Simulation summary

formula, symmetry, case, theory, remark, result
4H-aluminium nitride, -, "P substitutional on N, Wyckoff site 2a, x = 0, y = 0, z = 0.31", r²SCAN with HSE06 band edges, -, ZPL (e⁻ capture at q = +1) 4.13 eV; structural relaxation energy after a defect of charge +1 captures an electron 0.65 eV; mean phonon energy of the q → q − 1 electron-capture transition with q = +1 78 meV; lower bound on the HR factor for electron capture at charge +1 8.3; classical activation energy for non-radiative electron capture by a centre of charge +1 4.66 eV; peak photon energy emitted if electron capture by the +1 charge state is radiative 3.48 eV
GeSiS₄, I4̄, P substitutional on Si, r²SCAN with HSE06 band edges, further charges may be stable, "zero-phonon energy for hole capture at a centre of charge -1 2.58 eV; Franck–Condon relaxation energy on hole trapping by the -1 charge state 0.70 eV; avg. phonon energy (h⁺ capture at q = -1) 34 meV; Huang–Rhys factor S (lower bound, hole capture, q = -1) 20.4; classical NMP hole-capture barrier (initial charge state -1) 1.26 eV; PL peak position for radiative hole capture by the -1 charge state 1.88 eV"